Computed values

According to HSE06 hybrid DFT, Ga4BAs5 (I-4m2) (-2% uniaxial strain along [100]) has a calculated band gap of 1.1 eV.

According to HSE06 hybrid DFT, Li3Ga (Fm-3m) has a calculated band gap of 0.0 eV.

At the MS0 level, PbGeP₂ (I4̄2d) shows a calculated band gap of 0.0 eV.

According to HSE06 hybrid DFT, ordered InAs₀.₇₅Sb₀.₂₅ (R3m) has a calculated band gap of 0.0 eV.